DFT results

* Mg2CdZnO4 (P4mm): AM05 (remark: doubtful: it includes the strain energy of another functional's geometry) formation energy -1.9 eV per atom
* ZrTiTa2Si2 (Amm2): DFT (PBE) (remark: doubtful: it includes the strain energy of another functional's geometry) formation energy -0.2 eV per atom
* LuYAl2O6 (R32): DFT (PBEsol) formation energy -3.5 eV per atom
* Ni5In4Sn (Cm): rSCAN (remark: doubtful: it includes the strain energy of another functional's geometry) formation energy 0.0 eV per atom
* ordered Hf0.75Zr0.25N (Pm-3m): PET-OMAD-S (machine-learned potential) formation energy -1.9 eV per atom
* Ti3Mo3Al2C4 (P-3m1): SevenNet-l3i5 (machine-learned potential) formation energy -0.5 eV per atom
* In3B4As3Sb4 (R3m): PET-OMAD-S (machine-learned potential) formation energy 0.3 eV per atom
* Nb3AsP2 (Cm), Cm order with 50% unlike pairs: DFT (r2SCAN) (remark: doubtful: it includes the strain energy of another functional's geometry) formation energy -1.0 eV per atom
* ordered In0.5Ga0.5Sb (P3m1): DFT (PBE) formation energy -0.1 eV per atom
* Mg2Hg2S3Se (R3m): MACE-MPA-0 (machine-learned potential) formation energy -0.7 eV per atom
* VSiC2 (P63mc): DFT (PBEsol) formation energy 0.1 eV per atom
* L10 NiCu: MACE-MPA-0 (machine-learned potential) formation energy 0.0 eV per atom
* HfSi3O8 (Fmm2): rSCAN (remark: doubtful: it includes the strain energy of another functional's geometry) formation energy -3.0 eV per atom
* Sr2NbPbO6 (P4/mmm): MACE-MPA-0 (machine-learned potential) formation energy -2.4 eV per atom
* SnBiBr (P3m1): r2SCAN+rVV10 formation energy -0.2 eV per atom
* Li2HfTa (Pmm2): DFT (PBE) formation energy 0.4 eV per atom